According to r2SCAN meta-GGA, monoclinic Li4PdZrO6 (space group #5) has an electron effective mass along an axis tilted 6 degrees from [101] of 1.2 m_e, an electron effective mass along the b axis of 3.6 m_e and an electron effective mass along an axis tilted 6 degrees from [10−1] of 12 m_e.
At the r2SCAN+rVV10 level, GaSF (space group Pnnm) shows a c-axis electron effective mass of 0.25 m_e, an electron m* (∥ a) of 0.44 m_e and an electron effective mass along the b axis of 0.49 m_e.
According to r2SCAN+U, rhombohedral KTl2UI6 (space group #146) has an in-plane (ab) electron effective mass of 4.1 m_e and a c-axis electron effective mass of 1.8 m_e.
According to r2SCAN meta-GGA, monoclinic Li2V2O5F2 (space group #9) has an electron effective mass at 2° from the c axis of 1.5 m_e, a mn* at 2° to the bc-plane normal of 6.4 m_e and an electron effective mass along the b axis of 18 m_e.
At the r2SCAN+rVV10 level, Li2HgSI2 (space group Cmc21) shows a c-axis electron effective mass of 0.64 m_e, an electron effective mass along the b axis of 0.69 m_e and an electron m* (∥ a) of 1.3 m_e.
At the r2SCAN+U+rVV10 level, triclinic KSn2VCl8 (space group #2) shows an electron effective mass along the b axis of 2.9 m_e and a me* at 6° from a of 45 m_e.
At the r2SCAN+U+rVV10 level, monoclinic Cs2VCl4F2 (space group #12) shows a mn* at 19° to the bc-plane normal of 46 m_e.
At the r2SCAN+U level, orthorhombic ZnMnO2 (space group #33) shows an electron effective mass along the b axis of 0.29 m_e, a c-axis electron effective mass of 0.29 m_e and an electron m* (∥ a) of 0.30 m_e.
At the r2SCAN+rVV10 level, orthorhombic C4H4CdN10 (space group #60) shows a c-axis electron effective mass of 3.0 m_e, an electron m* (∥ a) of 4.3 m_e and an electron effective mass along the b axis of 8.4 m_e.
At the r2SCAN meta-GGA level, tetragonal Rb2ClF6 (space group #139) shows a c-axis electron effective mass of 24 m_e.
According to r2SCAN meta-GGA, K3NpO4(O2) (space group P21/c) has an electron m* (∥ a) of 23 m_e.
According to r2SCAN+U, tetragonal Ra3MnO5 (space group #140) has a c-axis electron effective mass of 23 m_e.